DFT results

monoclinic Y3RhNi [No. 11], (110) surface, 13.7-Å-thick slab
functional: r²SCAN
mean distance to the nearest neighbour: 2.699 Å
distance between the film's outermost nuclei: 13.19 Å
shortest distance between two atoms: 2.273 Å